Compound & System & Method & Remark & log10 θ_eq of the intact molecule at 250 °C, neglecting reactions \\
\hline
a-Al2O3 with a surface OH coverage of 7.2 per nm² & 1-hexene adsorbed, cell footprint 1.11 nm², gas pressure set to 10 Pa & transition-state theory on HSE06-D3(BJ)//r2SCAN+rVV10 & not checked against measurements; one patch of a glass that a learned potential made; the slab has a lower form & -5.3 \\